ordered SnTe0.2Se0.8 [C2/m] was studied in r2SCAN+rVV10, where its colour CIELAB (L*) equals 85, its colour CIELAB (a*) equals -3, its colour CIELAB (b*) equals 0.00 and its colour CIELAB (C*) equals 3.